formula	case	method	remark	result
wurtzite gallium(III) nitride	defect pair of a Zn atom occupying a Ga lattice site and a Zn atom occupying a Ga lattice site, charge state 0, S = 1, approximately Cs symmetry	DD-PBE0 on HSE06 geometries	probably depends on the cell's size	total net spin on gallium atoms -0.06 electrons; total net spin on nitrogen atoms 1.97 electrons; total net spin on zinc atoms 0.09 electrons
monoclinic gallia	defect pair of a Li atom occupying a Ga lattice site and an O vacancy defect, charge state +1, S = 1/2, at the Ga site coordinated by 4 O (mean bond length 1.84 Å) and the O site coordinated by 3 Ga (mean bond length 1.91 Å), approximately C1 symmetry	HSE06	-	total net spin on gallium atoms -0.02 electrons; total net spin on lithium atoms 0.00 electrons; total net spin on oxygen atoms 1.02 electrons